Computed values

At the DFT-LDA level, Hf2Pt2GaBi [I-42d] (remark: doubtful: it includes the strain energy of another functional's geometry) shows a ΔHf of -0.83 eV per atom.